Simulation summary

We ran rev-vdW-DF2//r2SCAN+rVV10 on the reaction Ru(chd)(CO)3 → RuC9H8O3(NH2)* (in which the surface's Si-N bond parts, with what it took from the surface in brackets; Ru(chd)(CO)3 = tricarbonyl(1,3-cyclohexadiene)ruthenium) at a full inhibitor layer of butanal (bound by butanal → C4H8O*; 0.9 per nm²) on amorphous Si3N4 with surface densities of 4.3 NH2 and 4.3 NH per nm² (1.16 nm² cell) (remark: not checked against measurements; its edge-sharing tetrahedra may be unusually reactive; one patch of a glass that a learned potential made; the slab has a lower form) and found that its TS energy relative to separated reactants is 0.55 eV, its ΔE‡ (from the adsorbed state) is 1.25 eV, its transition-state destabilization by the inhibitor (positive if raised), inhibited minus uninhibited surface at their respective best sites is -0.39 eV and its final-state energy with products adsorbed, relative to reactants at infinite separation is 0.19 eV.
When the reaction [C6H13S]* + Ru(EtCp)2 → EtCp* + [C6H13S]Ru(EtCp) (Ru(EtCp)2 = bis(ethylcyclopentadienyl)ruthenium) at a full inhibitor layer of hexanethiol (bound by HexSH → C6H13S* + ½ H2; 5.6 per nm²), less one molecule per cell, on bare (100) face of TiN (1.78 nm² cell) is calculated with optB88-vdW//r2SCAN+rVV10 (remark: not checked against measurements; from a constrained structure, not a true saddle), the TS energy relative to separated reactants is 5.15 eV and the ΔE‡ (from the adsorbed state) is 6.04 eV.
When the reaction [C5H7O2]* + Mo(CO)6 → [C5H7O2]Mo(CO)5* + CO at a full inhibitor layer of acetylacetone (enol) (bound by Hacac + OH* → C5H7O2* + H2O; 3.6 per nm²), less one molecule per cell, on a-Al2O3 with a surface OH coverage of 7.2 per nm² (1.11 nm² cell) is calculated with optB88-vdW//r2SCAN+rVV10 (remark: not checked against measurements; one patch of a glass that a learned potential made; the slab has a lower form), the TS energy relative to separated reactants is 0.62 eV, the ΔE‡ (from the adsorbed state) is 1.27 eV, the final-state energy with products adsorbed, relative to reactants at infinite separation is 0.13 eV and the ΔE_rxn (separated reactants → separated products) is 0.29 eV.
When the reaction [C4H9S]* + Hf(NMe2)4 → NMe2* + [C4H9S]Hf(NMe2)3 (Hf(NMe2)4 = tetrakis(dimethylamido)hafnium) at a full inhibitor layer of butanethiol (bound by BuSH → C4H9S* + ½ H2; 5.7 per nm²) on Ru(0001) (clean surface) (1.57 nm² cell) is calculated with optB88-vdW//r2SCAN+rVV10 (remark: not checked against measurements; a surface atom is drawn up, over an unknown barrier; an inhibitor lifts off the surface, over an unknown barrier; from a constrained structure, not a true saddle), the TS energy relative to separated reactants is 4.42 eV and the ΔE‡ (from the adsorbed state) is 5.18 eV.
We ran ωB97M-V//r2SCAN+rVV10 on the reaction [C6H4N3]* + Hf(NMe2)4 → NMe2* + [C6H4N3]Hf(NMe2)3 (Hf(NMe2)4 = tetrakis(dimethylamido)hafnium) at a full inhibitor layer of benzotriazole (bound by benzotriazole + OH* → C6H4N3* + H2O; 2.1 per nm²), less one molecule per cell, on amorphous SiO2 with 4.1 OH per nm² (1.45 nm² cell) (remark: not checked against measurements; an unconfirmed saddle; one patch of a glass that a learned potential made; the reference layer relaxed to a lower form; the slab has a lower form) and found that its TS energy relative to separated reactants is -0.98 eV and its ΔE‡ (from the adsorbed state) is 0.11 eV.
We ran HSE06-D3(BJ)//r2SCAN+rVV10 on the reaction Hf(NMe2)4 → HfC8H24N4(H)* (in which the surface's O-H bond parts, with what it took from the surface in brackets; Hf(NMe2)4 = tetrakis(dimethylamido)hafnium) at a full inhibitor layer of ethanol (bound by EtOH + OH* → C2H5O* + H2O; 5.9 per nm²) on amorphous HfO2 with 6.7 OH per nm² (1.19 nm² cell) (remark: not checked against measurements; one patch of a glass that a learned potential made) and found that its TS energy relative to separated reactants is 1.61 eV, its ΔE‡ (from the adsorbed state) is 2.53 eV and its transition-state destabilization by the inhibitor (positive if raised), inhibited minus uninhibited surface at their respective best sites is 4.09 eV.
We ran HSE06-D3(BJ)//r2SCAN+rVV10 on the reaction Ru(tmm)(CO)3 → Ru(tmm)(CO)2* + CO (Ru(tmm)(CO)3 = tricarbonyl(trimethylenemethane)ruthenium) at a full inhibitor layer of butylphosphonic acid (bound by BuPO3H2 + OH* → PC4H10O3* + H2O; 4.5 per nm²), less one molecule per cell, on hydroxylated ZrO2(-111) in the monoclinic phase, with 4.5 bridging OH/nm² (1.33 nm² cell) (remark: not checked against measurements; a surface atom is drawn up, over an unknown barrier; from a constrained structure, not a true saddle; the reference layer relaxed to a lower form) and found that its TS energy relative to separated reactants is 5.85 eV, its ΔE‡ (from the adsorbed state) is 6.42 eV and its transition-state destabilization by the inhibitor (positive if raised), inhibited minus uninhibited surface at their respective best sites is 5.14 eV.
We ran r2SCAN+rVV10 on the reaction Ta-N + H2O → Ta-OH + H-N of one molecule with one Ta-N bond in non-crystalline Ta3N5 (at one 2.06 Å bond picked for a low transition state, with the attacked Ta bonded to 6 N, and the leaving N to 3 Ta at angles of 103° and 119° to the bond) (remark: barely checked against measurements; a learned potential made the glass; other bonds change too; probably about 0.2 eV too low, to judge by coupled cluster on molecules; the search is unsure in glasses with a metal; the attacked bond doesn't fully break) and found that its ΔE‡ (relative to the separated gas molecule and glass) is -0.29 eV.